DFT results

| Crystal | Symmetry | System | Theory | Remark | Result | measured |
|---|---|---|---|---|---|---|
| AlGaN2Sc3Ta3 | Amm2 | - | rSCAN | - | mean density of states in a window of roughly ±0.4 eV centred on EF 0.476 states/eV per atom | - |
| Mo3S2Te6V | Pmm2 | Bi substitutional on Te (Bi_Te) (next to 2 Mo and 1 V), with 8.33% bismuth | LDA | doubtful: the average over energy may be far from the value at the Fermi level itself, and can even change the other way | mean density of states in a window of roughly ±0.4 eV centred on EF 0.366 states/eV per atom | - |
| MnCoNi6 | P4/mmm | neutral Co vacancy, 32-atom cell | PBE | - | average displacement of first-nearest-neighbor atoms away from the defect site -0.013 angstrom; largest displacement magnitude among host-lattice atoms 0.017 angstrom | - |
| ordered AlSb0.75As0.25 | P-43m | - | LDA | - | orientationally averaged effective hole mass (harmonic average) 0.189 m_0; modulus of rigidity (Hill average) 34.43 GPa; Young's modulus E in the Hill approximation 86.72 GPa; highest Gamma-point phonon wavenumber of the calculated cell 360.0 cm^-1; alloy formation enthalpy from the F-43m parent compounds AlAs and AlSb 23.54 meV/atom | - |
| bcc chromium(001) surface | - | thickness t = 4.2 Å | r²SCAN | doubtful | workfunction 3.84 eV | Cr (Im-3m): work function 4.37 eV (clean surface) |
| ordered In0.5Ga0.5P0.5As0.5 | P3m1 | neutral antisite Ga on the In sublattice (Ga_In), 36 atoms per supercell | PBEsol | - | average displacement of first-nearest-neighbor atoms away from the defect site -0.136 angstrom; largest displacement magnitude among host-lattice atoms 0.154 angstrom | - |
| ordered Sn0.5Ge0.5O2 | Pmmm | - | BLYP | - | modulus of rigidity (Hill average) 66.37 GPa; Young's modulus E in the Hill approximation 172.6 GPa; Poisson's ratio νH in the Hill approximation 0.301; polycrystalline P-wave velocity 6.307 km s⁻¹; vt (polycrystal) 3.368 km s⁻¹; elastic-constant Debye temperature TD 488.2 K | - |
| ilmenite-type ZnSnO3 | - | B substitutional on Zn, 1 of 8 replaced | MACE-MPA-0 (machine-learned potential) | - | substitutional energy -0.13 eV | - |
| KS2Y | R-3m | - | PET-MAD-S 1.6 (machine-learned potential) | - | E_f -2.24 eV atom⁻¹ | - |
| S4TaW | Cm | ultrathin sheet, 2-layer slab | PBE+D3(BJ) | - | mean density of states in a window of roughly ±0.2 eV centred on EF 0.442 states/eV per atom | - |
| ordered Sb2Se1.5Te1.5 | Pm | - | HSE06@PBE | - | computed bandgap energy 0.58 eV | Sb2Se1.5Te1.5 (alloy): optical gap 0.09 eV (optical properties) |
| hafnium germanate (HfGeO4) | Cmmm | In substitutional on Ge (In_Ge), site fraction 1/4 | PBE | - | substitutional energy 1.39 eV | - |
| CuO2Sn | P4mm | ultrathin sheet, 2-layer slab | LDA | doubtful | workfunction 5.27 eV | - |
| ordered Ge0.625Si0.375 | P3m1 | neutral antisite Ge on the Si sublattice (Ge_Si) (site 2 of 3), 32 atoms per supercell | HSE06@PBE | - | computed largest spacing between adjacent energy levels near the Fermi level 0.869 eV; computed energy separation between the highest filled and lowest empty states 0.869 eV | - |
| Co4MnNi3 | P-4m2 | neutral Ni vacancy (V_Ni) (next to 8 Co, 2 Mn and 2 Ni), 32-atom host supercell, chemical potentials taken from the elemental phases | r²SCAN | doubtful: it includes the strain energy of another functional's geometry | E_f 1.59 eV | - |
| Bi2Sb2Se3Te3 | - | neutral Te vacancy (next to 3 Bi) in a sheet, 20-atom cell | HSE06@PBE | doubtful | EA 4.52 eV | - |
| WMo2C3 | P-6m2 | - | LDA | - | lowest q = 0 optical phonon frequency ν_opt (minus sign if imaginary) 171.9 cm^-1 | - |
| MnP-type FeP | Pnma | neutral Fe vacancy, 32-atom cell | PBEsol | - | mean density of states in a window of roughly ±0.4 eV centred on EF 0.477 states/eV per atom; DOS spin polarization near EF -4.24 %; net spin magnetisation per cell 1.252 Bohr magnetons; max. atomic spin moment ms 0.598 Bohr magnetons | - |
| ordered Hf0.75Zr0.25SiSe0.5S0.5 | I4mm | - | PBEsol | - | highest Gamma-point phonon wavenumber of the calculated cell 416.5 cm^-1; alloy formation enthalpy from the P4mm parent compounds Zr2Si2SeS and Hf2Si2SeS 0.269 meV/atom | - |
| NbO4V | P-421m | - | PBEsol | - | mean density of states in a window of roughly ±0.4 eV centred on EF 0.381 states/eV per atom; DOS spin polarization near EF 74.65 %; max. atomic spin moment ms 1.613 Bohr magnetons | - |
| AlNbTe4 | P2/m | ultrathin sheet, 2-layer slab | LDA | - | workfunction 5.22 eV | - |
| ordered Sn0.25Si0.75 | C2/m | Bi substitutional on Sn (Bi_Sn), site fraction 1/8 | PBE | - | substitutional energy 0.76 eV | - |
| FeB-type manganese monoboride(001) surface | Pnma | thickness t = 6.2 Å | PBE | - | mean density of states in a window of roughly ±0.2 eV centred on EF 0.725 states/eV per atom; DOS spin polarization near EF 22.49 %; max. atomic spin moment ms 2.494 Bohr magnetons | - |
| ordered W0.5Mo0.5N | Pmn21 | - | PET-OMAD-S (machine-learned potential) | - | E_f -0.50 eV atom⁻¹ | - |